Calculated properties

We ran DFT-HSE06 on a (101)-oriented surface of Rh5Ni4 (I4/mmm) (13.2-Å-thick slab) and found that its calculated band gap is 0.00 eV.